Within r2SCAN, tetragonal NbFe<sub>2</sub>Ni<sub>8</sub>Ga<sub>5</sub> [P4/mmm] is found to have a magnetic moment per atom of 0.00 μ_B/atom. orthorhombic (NO<sub>2</sub>)<sub>8</sub>(ClF<sub>6</sub>)(PF<sub>6</sub>)<sub>7</sub> [Cmmm] was studied in HSE06+D3, where its magnetic moment per atom equals 0.00 μ_B/atom.